{"formula": "W(110) (clean surface)", "case": "surface W atom (bonded to 10 W, and to Cl and Ti of the adsorbate; 0.1 Å above the adsorbate-free surface's top heavy atom; one of 2 alike) beside the adsorbed product of the step TiCl2* → TiCl* + Cl* (earlier: TiCl4 dissociates at its bond to Cl, then the fragment gives Cl to the face), 0.88 nm⁻² coverage", "xc": "PBEsol ΔSCF on r²SCAN+rVV10 geometries", "remark": "its lab check passed, but had no case like this; the product may have lower forms", "W 4f7/2 binding energy (referenced to the Fermi level, calibrated to one measured line) [eV]": 31.31, "W 4f7/2 binding energy shift relative to the substrate peak [eV]": -0.08}
{"formula": "InP (indium(III) phosphide)", "sg": "F4̄3m", "case": "ordered alloy with Ga on 1 of 8 In sites, charge-neutral In₇GaP₈ cell with F4̄3m symmetry, under [111] uniaxial tensile stress, remaining stresses zero", "xc": "r2SCAN", "transverse strain along [11̄0] at 1% tensile strain [%]": -0.2, "transverse strain along [11̄0] at 2.5% tensile strain [%]": -0.5, "transverse strain along [11̄0] at 5% tensile strain [%]": -1.0, "transverse strain along [11̄0] at 7.5% tensile strain [%]": -1.4, "transverse strain along [11̄0] at 10% tensile strain [%]": -1.6, "transverse strain along [11̄0] at 12.5% tensile strain [%]": -1.9}
{"formula": "antiferroelectric PZO", "case": "copper interstitial, Δμ_i = 0 for all elements, relative to the elemental phases", "xc": "HSE06", "remark": "a lower state may be missing; not checked against measurements", "midgap formation energy [eV]": 1.23, "stable charge state q at midgap E_F [e]": 1, "formation energy at the VBM for charge state +3 [eV]": -2.81, "formation energy at the VBM for charge state +2 [eV]": -2.24, "formation energy at the VBM for charge state +1 [eV]": -0.73, "formation energy at the VBM for charge state -1 [eV]": 6.17}
{"formula": "N₅Ta₄", "sg": "I4/m", "case": "gold interstitial", "xc": "r2SCAN", "remark": "not checked against measurements; a lower, disordered structure isn't counted", "dissolution energy of Au, referenced to bulk Au [eV]": 6.15}
{"formula": "α-quartz SiO₂(0001) surface with 9.7 F atoms/nm²", "case": "etch step (*O)2SiF2 + HF(g) + H2O(g) → (*O)SiF3 + *OH + H2O(g) (HF breaking the Si-O back bond, with H2O as the proton's relay), in-plane cell area of 1.44 nm²", "xc": "r²SCAN+rVV10", "remark": "the saddle may be that of another motion; charges from the smooth valence density", "QTAIM charge of the reacting Si atom in the transition state [e]": 3.29, "QTAIM charge of the reacting F atom in the transition state [e]": -0.84}
{"formula": "Fe dissolved interstitially in amorphous silicon nitride SiN:H with 20% H", "case": "q = +1, E_F = E_g/2 above the VBM, average of the lowest-energy sites of all cells", "xc": "HSE06 on r²SCAN geometries", "remark": "not checked against measurements; the glass is a bond-switching model; the glass settled further in some cells", "dissolution energy with respect to a free Fe atom [eV]": -1.72}
{"formula": "m-hafnia", "case": "carbon incorporated on the oxygen sublattice next to tungsten incorporated on the hafnium sublattice, charge +1, spin 1/2, on the O site with 4 Hf at a mean 2.20 Å, about C1 symmetry, nucleus: O with 3 Hf at 2.03 to 2.14 Å, 2.9 Å from the atom with the most spin", "xc": "HSE06", "remark": "this charge is never the stable one", "spin-up minus spin-down p occupation in the atom's PAW sphere [electrons]": 0.016}
{"formula": "tetragonal ZrO₂ (P42/nmc)", "case": "epitaxially strained to the (101) plane of the polar phase at +3% biaxial strain, in its own lowest-energy orientation", "xc": "r²SCAN+rVV10", "remark": "this method missed its lab check; the tetragonal cell is distorted, and is tetragonal only on average", "energy relative to the polar orthorhombic Pca2_1 film [meV per formula unit]": 1.4}
{"formula": "HfO₂ with an interfacial layer of SiO₂ on Si₀.₇₅Ge₀.₂₅(001) strained to match silicon", "case": "Si atom (bonded to 1 O at 1.61 Å, 1 Cl at 2.06 Å and 2 Ge at 2.36 Å; bonded to the added Cl; 0.4 Å into the Si0.75Ge0.25 from the Si0.75Ge0.25/SiO2 interface at the channel's lower face) at a Si dangling bond (backed by two Ge and one O) with added Cl (charge 0; 0.5 Å into the amorphous SiO2 from the Si0.75Ge0.25/SiO2 interface at the channel's lower face) in a stack", "xc": "HSE06 ΔSCF", "remark": "atoms' shifts narrowly missed their lab check; one small model of the interface; the alloy is an ordered stand-in; the frozen core made Si's shifts 12% too large in test molecules", "ΔE_B(Si 2p) with respect to the mean E_B inside the Si₀.₇₅Ge₀.₂₅ without the defect [eV]": 1.76}
{"formula": "Nb₂O₅ in the amorphous state", "case": "reaction Nb-O + CH3OH → Nb-OCH3 + H-O of one molecule with one Nb-O bond, one representative bond, d(Nb–O) = 2.15 Å, forming ∠Nb–O–Nb = 118° and 131°, attacked Nb bound to 6 O, leaving O to 3 Nb", "xc": "r²SCAN+rVV10", "remark": "a learned potential made the glass; other bonds change too; the attacked bond doesn't fully break", "zero-point energy correction to the transition-state energy relative to the free gas and the empty glass [eV]": 0.08, "ZPE correction to ΔE_rxn (relative to the separated gas molecule and glass) [eV]": 0.12}
{"formula": "otherwise H-terminated Si(110)", "case": "reaction C2H4(g) → C2H4* (addition to dangling bonds; one C atom bonds to each site) at two top atoms that face each other across a trough (bare Si and bare Si), surface supercell of 1.25 nm²", "xc": "RPBE//r²SCAN+rVV10", "remark": "not checked against measurements; one of the step's bonds has already formed", "adsorption energy before reaction, E(adsorbed) − E(separated) [eV]": -0.08}
{"formula": "amorphous In-Ga-Zn oxide (In:Ga:Zn = 3:1:1)", "case": "Zn atom (bonded to 4 O; 3.51 Å from the defect) at an O vacancy with one H 3.4 Å away (charge -1; as H on metal; the missing O was bonded to 2 In, 1 Ga and 1 Zn; the metals nearest to the vacant site are In at 1.9 Å, In at 1.9 Å, In at 2.5 Å, Zn at 2.5 Å and Ga at 3.3 Å)", "xc": "r2SCAN", "remark": "not checked against measurements; a learned potential made the glass; metals trap two of the electrons, and in HSE06 such forms are almost never as stable as charge +1; without the cell's charged background, about 0.2 eV higher per unit of positive charge; with the core hole its sign may differ", "Zn 1s XPS binding energy shift (initial-state approximation) referenced to the mean of all Zn sites in the defect-free film [eV]": 0.06, "initial-state chemical shift of the Zn 1s XPS binding energy from the same atom's defect-free value [eV]": 0.13}